Formula & Space group & Theory & Density of states within about 0.2 eV of the Fermi level [states/eV per atom] & Mean Fermi velocity [10⁵ m/s] \\
\hline
OV₂ & C222 & revPBE & 0.867 & 1.878 \\